According to rev-vdW-DF2//r2SCAN+rVV10, the reaction O-H* + MgCp2 → O-Mg(C5H5)* + CpH (first ligand exchange) on Si(100)-2×1 surface with one OH and one H per dimer and all OH groups aligned on one side of the row (A_cell = 1.18 nm²) (remark: not checked against measurements; a ligand has slipped in that state) has an adsorption energy prior to reaction (negative values indicate binding) of -0.74 eV.

At the rev-vdW-DF2//r2SCAN+rVV10 level, the etch step (*N)2SiF2 + HCOOH(g) → (*N)SiF2(OCHO) + *NH (HCOOH breaking the Si-N back bond; once the site has reacted with 1 HF; the site also has a dative bond to *NH2) on β-Si3N4(0001) (NH2: 6.0 nm⁻², NH: 6.0 nm⁻²) (A_cell = 1.50 nm²) (remark: not checked against measurements) shows a pre-reaction adsorption energy (negative = favorable) of -0.80 eV.

According to r2SCAN+rVV10, the etch step (*O)3Si(OH) + HCOOH(g) → (*O)2Si(OCHO)(OH) + *OH (HCOOH breaking the Si-O back bond) on α-cristobalite SiO2(101) surface with 4.9 single silanols/nm² (A_cell = 1.63 nm²) (remark: not checked against measurements) has a pre-reaction adsorption energy (negative = favorable) of -0.85 eV, a reaction energy from separated reactants to product of 0.59 eV and a net energy change from non-interacting reactants to product at the preferred site among those tested of -0.23 eV.

At the rev-vdW-DF2//r2SCAN+rVV10 level, the ligand transfer F* + SiCl2(CH3)2 → Cl* + SiFCl(CH3)2, which hands Cl to a top Sc atom (originally bonded to 5 F) on ScF3(100) (5-fold-coordinated site) (1.62 nm² slab cell) (remark: not checked against measurements) shows a pre-reaction adsorption energy, negative for a bound state of -0.80 eV, a reaction energy ΔE = E(separated products) − E(separated reactants) of -0.29 eV, an energy of the adsorbed product state with respect to the separated reactants of -0.86 eV and an energy change on desorption of the gaseous product of 0.57 eV.

At the rev-vdW-DF2//r2SCAN+rVV10 level, the reaction SnH4(g) → SnH3* + H* (dissociative adsorption; SnH3 goes to the Ge atom and H to the Si atom) at neighbouring atoms of two dimers in one row (bare Si and bare Ge) on adsorbate-free Si(001)-(2×1) (in-plane supercell area 2.36 nm²) (remark: not checked against measurements) shows an adsorption energy prior to reaction, negative for binding of -0.58 eV and a reaction energy relative to the separated reactants of -1.93 eV.